Calculated properties

Ta diffusion in bulk hcp Ru was studied in RPBE (remark: the same calculation in r2SCAN missed its lab check), where its migration energy of the substitutional tantalum–ruthenium vacancy complex equals 2.18 eV.